DFT results

At the r2SCAN+rVV10 level, WTlOCl4 (C2/m) (remark: doubtful: the cells may be in different spin or electronic states, so their differences needn't come from the stated change) shows a density of 5.686 g/cm³, a mean distance to the nearest neighbour of 2.345 Å, a lattice constant a of 11.99 Å, a lattice constant b of 3.788 Å, a lattice constant c of 7.436 Å and a β of the conventional cell of 109.2 °.
At the r2SCAN+rVV10 level, Pb5ZnSe6 (C2/m) (+3% uniaxial strain along [001]) shows a computed smallest direct gap of 0.954 eV.
According to GGA-PBEsol, V4Al23 (P63/mmc) has a volume of 15.8 Å³ per atom.
According to GGA-PBEsol, Sr2ZrTiO6 (P4/mmm) (on the lattice of Ca2ZrTiO6) (remark: doubtful) has an electron effective mass of 0.64 electron masses.